1. hexagonal AuK2Rb2Sb [P-6m2]: r2SCAN+rVV10 formation energy -0.4 eV/atom
2. TiTaC2 [R-3m]: r2SCAN+rVV10 formation energy -0.9 eV/atom
3. tetragonal P2Re2Sr [I4/mmm], spin-restricted: DFT (r2SCAN) formation energy -0.6 eV/atom
4. MnF3 [P6/m]: hybrid DFT (HSE06) formation energy -2.7 eV/atom; vs experiment: MnF3 (C2/c): formation enthalpy = -261 kcal/mol (298.15 K)
5. hexagonal Co3Fe3LiP4 [P-6m2]: DFT (LDA) formation energy -0.8 eV/atom
6. orthorhombic Ca5O14Te3 [Cmce]: DFT (r2SCAN) formation energy -2.3 eV/atom
7. tetragonal Ge2Ni2Y [I4/mmm]: DFT (r2SCAN) formation energy -0.7 eV/atom
8. trigonal Al2O6Re [P-31m]: DFT (r2SCAN) formation energy -2.5 eV/atom
9. rhombohedral BiLaO6Ra2 [R-3]: DFT (r2SCAN) formation energy -2.5 eV/atom
10. Hf2ZrO3 [P-62m], no spin: DFT (r2SCAN) formation energy -2.8 eV/atom
11. trigonal CaMg2Sb2 [P-3m1]: r2SCANh formation energy -0.9 eV/atom
12. hexagonal MnO (manganese monoxide) [P63/mmc]: r2SCAN+U formation energy -2.0 eV/atom; vs experiment: MnO (manganosite, Fm-3m): formation enthalpy = -385.22 kJ/mol (298 K, calorimetry)
13. trigonal Ba2C2O [P-3m1]: DFT (r2SCAN) formation energy -1.0 eV/atom
14. orthorhombic F2HfLi4O3 [Immm]: DFT (r2SCAN) formation energy -3.1 eV/atom
15. Sr2FeWO6 [P21/c]: r2SCAN+U formation energy -2.7 eV/atom
16. Li2MnN2 [I41/amd]: DFT (r2SCAN) formation energy -0.4 eV/atom
17. rhombohedral B10Ti3V2Zn4 [R3m]: DFT (PBE) formation energy -0.6 eV/atom
18. monoclinic Mg2O3V [C2/m]: DFT (r2SCAN) formation energy -2.7 eV/atom
19. rhombohedral C6La2Sb [R-3m]: r2SCAN+rVV10 formation energy -0.4 eV/atom
20. monoclinic SrAs3 (strontium triarsenide) [C2/m]: DFT (r2SCAN) formation energy -0.7 eV/atom
21. orthorhombic CaF6Th [Pmma]: DFT (PBEsol) formation energy -4.0 eV/atom
22. Pb2HfMoO6 [P-1]: r2SCAN+U formation energy -2.3 eV/atom
23. Ca3Ni3Pt2O12 [C2/m]: DFT (r2SCAN) formation energy -1.5 eV/atom
24. BaNiPdP2 [P4/nmm]: DFT (r2SCAN) formation energy -0.8 eV/atom